LaSbO4 (space group P2_1/c)
functional: r²SCAN
VB1–VB2 splitting: 0.00 eV

K2La(NO3)5·2H2O (space group Fdd2)
functional: r²SCAN
VB1–VB2 splitting: 0.00 eV

Pt2HfO6 (space group P-31m)
functional: r²SCAN
VB1–VB2 splitting: 0.00 eV

Bi2CuNbO6 (space group P2_1/c)
functional: r²SCAN
VB1–VB2 splitting: 0.00 eV

CeAg3Cl7 (space group Cm)
functional: r2SCAN+rVV10
VB1–VB2 splitting: 0.35 eV

RbCaPS4 (space group P21/m)
functional: r2SCAN+rVV10
VB1–VB2 splitting: 0.12 eV

Fr2NaBi (space group P6_3/mmc)
functional: r2SCAN+rVV10
VB1–VB2 splitting: 0.00 eV

Na3Li2AtO6 (space group C2/m)
functional: r²SCAN
VB1–VB2 splitting: 0.05 eV

C4H10O (space group P1)
functional: r2SCAN+rVV10
VB1–VB2 splitting: 0.21 eV

Zr2NiPdSn2 (space group Pm)
functional: r²SCAN
VB1–VB2 splitting: 0.01 eV

RbNaCeBr6 (space group P-31c)
functional: r2SCAN+rVV10
VB1–VB2 splitting: 0.00 eV

Zn2Ta2O7 (space group C2/c)
functional: r²SCAN
VB1–VB2 splitting: 0.00 eV

FrZnF3 (space group Pm-3m)
functional: r²SCAN
VB1–VB2 splitting: 0.00 eV

K2SrBe2F8 (space group R-3m)
functional: r²SCAN
VB1–VB2 splitting: 0.00 eV

BaTeF6 (space group P21/c)
functional: r²SCAN
VB1–VB2 splitting: 0.00 eV

SrHI (space group P4/nmm)
functional: r2SCAN+rVV10
VB1–VB2 splitting: 0.70 eV

Li2CaHfCl8 (space group P-1)
functional: r2SCAN+rVV10
VB1–VB2 splitting: 0.05 eV

Y11Nb3O24 (space group P1)
functional: r²SCAN
VB1–VB2 splitting: 0.03 eV

Cs2AgNbO4 (space group I-4)
functional: r²SCAN
VB1–VB2 splitting: 0.48 eV

Sr7ZrSi6O21 (space group R-3)
functional: r²SCAN
VB1–VB2 splitting: 0.00 eV

KAg2PS4 (space group I-42m)
functional: r²SCAN
VB1–VB2 splitting: 0.89 eV

C12H11ClO (space group Cc)
functional: r2SCAN+rVV10
VB1–VB2 splitting: 0.29 eV

Fr2TiS3 (space group Cmcm)
functional: r2SCAN+rVV10
VB1–VB2 splitting: 0.00 eV

C9H8N4 (space group P4_2/n)
functional: r2SCAN+rVV10
VB1–VB2 splitting: 0.00 eV